{"formula": "tetragonal GeHfTi", "sg": "I4/mmm", "xc": "PBEsol", "frequency of the lowest Γ-point optical mode (negative values denote imaginary frequencies) [1/cm]": 94.48}
{"formula": "tetragonal AlTa2W", "sg": "P4/mmm", "xc": "PBEsol", "frequency of the lowest Γ-point optical mode (negative values denote imaginary frequencies) [1/cm]": 119.0}
{"formula": "CaNiGa4", "sg": "Pmma", "xc": "PBEsol", "frequency of the lowest Γ-point optical mode (negative values denote imaginary frequencies) [1/cm]": 61.32}
{"formula": "orthorhombic CoRu2Sc3", "sg": "Cmmm", "xc": "PBEsol", "frequency of the lowest Γ-point optical mode (negative values denote imaginary frequencies) [1/cm]": 123.7}
{"formula": "monoclinic Ba4Br5Sb", "sg": "C2/m", "xc": "PET-MAD-S 1.6 (machine-learned potential)", "frequency of the lowest Γ-point optical mode (negative values denote imaginary frequencies) [1/cm]": 27.59}
{"formula": "CoAg2Al2", "sg": "I4mm", "xc": "PBEsol", "frequency of the lowest Γ-point optical mode (negative values denote imaginary frequencies) [1/cm]": 76.08}
{"formula": "orthorhombic BrF2K3", "sg": "Immm", "xc": "PET-MAD-S 1.6 (machine-learned potential)", "frequency of the lowest Γ-point optical mode (negative values denote imaginary frequencies) [1/cm]": 52.50}
{"formula": "monoclinic Co2Ni6Pd", "sg": "C2/m", "xc": "SevenNet-l3i5 (machine-learned potential)", "frequency of the lowest Γ-point optical mode (negative values denote imaginary frequencies) [1/cm]": 112.3}
{"formula": "Zr4NiGa", "sg": "I422", "xc": "MACE-MPA-0 (machine-learned potential)", "frequency of the lowest Γ-point optical mode (negative values denote imaginary frequencies) [1/cm]": 58.74}
{"formula": "tetragonal HfNiRuSi2", "sg": "I-4m2", "xc": "MACE-MPA-0 (machine-learned potential)", "frequency of the lowest Γ-point optical mode (negative values denote imaginary frequencies) [1/cm]": 97.12}
{"formula": "cubic Ba2GaSn6", "sg": "Fm-3m", "xc": "PET-OMAD-S (machine-learned potential)", "frequency of the lowest Γ-point optical mode (negative values denote imaginary frequencies) [1/cm]": 20.61}
{"formula": "Sr2Ag3In6", "sg": "P-62m", "xc": "PET-MAD-S 1.6 (machine-learned potential)", "frequency of the lowest Γ-point optical mode (negative values denote imaginary frequencies) [1/cm]": 41.76}
{"formula": "tetragonal Br2Cl4Rb2Ru", "sg": "I4/mmm", "xc": "PBEsol", "frequency of the lowest Γ-point optical mode (negative values denote imaginary frequencies) [1/cm]": 31.16}
{"formula": "hexagonal CoIn8", "sg": "P-62m", "xc": "PBEsol", "frequency of the lowest Γ-point optical mode (negative values denote imaginary frequencies) [1/cm]": 51.71}
{"formula": "monoclinic In2MnS6Zr2", "sg": "C2/m", "xc": "SevenNet-0 (machine-learned potential)", "remark": "not the ground state", "frequency of the lowest Γ-point optical mode (negative values denote imaginary frequencies) [1/cm]": -29.05}
{"formula": "orthorhombic AgAl3Ti2", "sg": "Cmmm", "xc": "EAM (force field)", "remark": "doubtful: it relaxed to a cell whose proportions differ from the given one's by over 8%", "frequency of the lowest Γ-point optical mode (negative values denote imaginary frequencies) [1/cm]": 98.92}